Li5Cu3Co2O10 (C2/m); r2SCAN+U; density 5.03 g/cm³; energy above competing phases 16 meV/atom
P2RuS2 (Cmce); DFT (r2SCAN); density 4.59 g/cm³; energy above competing phases 189 meV/atom; cohesive energy 4.16 eV/atom
K2MgBeF6 (Fm-3m); DFT (r2SCAN); density 3.36 g/cm³; energy above competing phases 124 meV/atom; cohesive energy 4.61 eV/atom
Cl6Cs2GePb (R3); DFT (r2SCAN); density 3.76 g/cm³; energy above competing phases 24 meV/atom; cohesive energy 3.22 eV/atom
SrTlSn (P63mc); DFT (r2SCAN); density 6.89 g/cm³; energy above competing phases 31 meV/atom; cohesive energy 2.88 eV/atom; states at Fermi level 0.27 per eV per atom
Nd2O2Se3Ti (C2221); r2SCANh; density 5.93 g/cm³
Cl4CuSb (I41/a); r2SCAN+D4; density 4.07 g/cm³; energy above competing phases 91 meV/atom
TlAg2RhF6 (thallium silver rhodium fluoride) (R-3); DFT (r2SCAN); density 6.77 g/cm³; cohesive energy 3.46 eV/atom
Al4CrH5O10 (Cm); r2SCAN+rVV10; density 3.39 g/cm³; energy above competing phases 29 meV/atom; cohesive energy 5.35 eV/atom
YThSb2 (yttrium thorium antimonide) (R-3m); DFT (r2SCAN); density 7.53 g/cm³; energy above competing phases 3 meV/atom; cohesive energy 5.04 eV/atom; states at Fermi level 0.44 per eV per atom
Ba2La2ZnW2O12 (R-3); DFT (r2SCAN); density 7.60 g/cm³; energy above competing phases 4 meV/atom; cohesive energy 6.31 eV/atom
BaLaO9RbTi3 (Cm); DFT (r2SCAN); density 5.72 g/cm³; energy above competing phases 12 meV/atom; cohesive energy 6.42 eV/atom
YB6 (P4/mmm); DFT (r2SCAN); density 3.73 g/cm³; states at Fermi level 0.111 per eV per atom; vs measured: YB6 (Pm-3m): density = 3.72 g/cm³ (288 K)
cubic silver niobate; DFT (r2SCAN); density 6.65 g/cm³; energy above competing phases 45 meV/atom; cohesive energy 5.62 eV/atom; vs measured: AgNbO3 (phase not stated): density = 6.8 g/cm³ (theoretical (X-ray) density)
intermetallic LiZrIn2 (P4/mmm); DFT (r2SCAN); density 6.78 g/cm³; energy above competing phases 2 meV/atom; cohesive energy 3.42 eV/atom; states at Fermi level 0.51 per eV per atom
CaAl2Ge2 (P-3m1); DFT (r2SCAN); density 3.70 g/cm³; energy above competing phases -119 meV/atom; cohesive energy 3.89 eV/atom; states at Fermi level 0.05 per eV per atom